Simulation summary

formula	symmetry	system	functional	heat of solution of W on Zr's site [eV]	heat of solution of W on Zr's site at saturation [eV]	change of volume by one atom of W on Zr's site [Å³]
YZrN₂	R3̄m	W as a dilute alloying solute	r2SCAN	1.45	1.45	-5.4